Simulation summary

At the DFT (LDA) level, ZnSn3O4 (space group Pmm2, orthorhombic) shows a ΔHf of -1.32 eV per atom.
At the DFT (LDA) level, Ni2CuSn (space group I4/mmm, tetragonal) (remark: without LO-TO splitting) shows a highest Γ-point phonon frequency of 250 1/cm.